| compound | symmetry | theory | result |
|---|---|---|---|
| orthorhombic tungsten telluride | - | r²SCAN+rVV10 | 5d-projected local density of states at the Fermi level per eV per tungsten atom 0.16; 5s-projected local density of states at the Fermi level per eV per tellurium atom 0.001; 5p-projected local density of states at the Fermi level per eV per tellurium atom 0.11 |
| orthorhombic KHfF$_5$ | No. 71 | r²SCAN shifted to the HSE06 gap | real part of the refractive index for E ∥ a at 589 nm 1.36; refractive index n$_b$ at 589 nm 1.39; c-axis refractive index at 589 nm 1.40 |
| monoclinic RbAg$_2$PSeS$_3$ | No. 8 | r²SCAN shifted to the HSE06 gap | calculated absorption onset energy minus bandgap 1.10 eV; threshold energy for direct absorption of 10 per micrometer 3.38 eV; α at 589 nm (direct transitions only) 0.00 per μm; photovoltaic efficiency limit of a 0.5 μm film from direct optical transitions 2.3 % |
| monoclinic NaCrVO$_5$ | No. 15 | r²SCAN+U | average spin moment per Cr atom including induced moments 2 μ_B |
| orthorhombic MgCo$_4$B$_4$ | No. 67 | r2SCAN | 3d-projected local density of states at the Fermi level per eV per cobalt atom 0.63; 2p-projected local density of states at the Fermi level per eV per boron atom 0.081 |
| monoclinic Mg$_2$Ir$_2$Si$_3$ | No. 12 | r2SCAN | density of states at the Fermi level with spin-orbit coupling 0.24 per eV per atom; cohesive energy including spin-orbit coupling 4.88 eV per atom |
| tetragonal NiZn$_3$ | No. 139 | r2SCAN | imaginary part of the dielectric constant due to interband transitions at 0.5 eV 68; imaginary part of the dielectric constant due to interband transitions at 0.75 eV 18; imaginary part of the dielectric constant due to interband transitions at 1 eV 7.8; imaginary part of the dielectric constant due to interband transitions at 1.25 eV 6.4; imaginary part of the dielectric constant due to interband transitions at 1.5 eV 8.6; imaginary part of the dielectric constant due to interband transitions at 2 eV 16 |
| monoclinic Ac$_2$NpN$_2$Te$_2$ | No. 12 | r²SCAN+rVV10 | elastic constant C$_{11}$ 149 GPa; elastic constant C$_{12}$ 35.3 GPa; elastic constant C$_{13}$ 35.6 GPa; elastic constant C$_{22}$ 111 GPa; elastic constant C$_{23}$ 46.9 GPa; elastic constant C$_{33}$ 96.8 GPa |
| orthorhombic Bi$_2$CuIrO$_8$ | No. 65 | HSE06 | calculated band-gap energy 0.00 eV |
| rhombohedral MgHgTe$_2$ | No. 160 | r²SCAN+rVV10 | enthalpy of formation -0.58 eV per atom |
| tetragonal Pd$_4$Pt$_4$Bi | No. 139 | r2SCAN | calculated band-gap energy 0.00 eV |
| monoclinic Y$_2$AuGa | No. 11 | r2SCAN | L* value 79; CIELAB a* -3; b* 12; metric chroma C*$_{ab}$ 12 |
| tetragonal Ni$_3$RuAl$_4$ | No. 123 | r2SCAN | Ni 3d electron count per atom (filled states) 8.9; E$_F$-referenced center of mass of the occupied Ni 3d partial DOS -2.42 eV; Ru 4d electron count per atom (filled states) 7.7; E$_F$-referenced center of mass of the occupied Ru 4d partial DOS -2.48 eV; Al 3p electron count per atom (filled states) 2.3; E$_F$-referenced center of mass of the occupied Al 3p partial DOS -4.43 eV |
| cubic TaNb$_6$Sn | No. 200 | r2SCAN | avg. Bader vol. (Ta) 19.9 Å^3; avg. Bader vol. (Nb) 17.5 Å^3; avg. Bader vol. (Sn) 23.0 Å^3 |
| monoclinic Sr$_6$Pd$_5$O$_{15}$ | No. 5 | r2SCAN | m$_e$* 3.90 m0 |
| monoclinic BiZnFeO$_5$ | No. 14 | r²SCAN+U | elastic constant C$_{44}$ 42.4 GPa; elastic constant C$_{55}$ 34.4 GPa; elastic constant C$_{66}$ 25.3 GPa; elastic constant C$_{15}$ 8.4 GPa; elastic constant C$_{25}$ -18.3 GPa; elastic constant C$_{35}$ -22.9 GPa |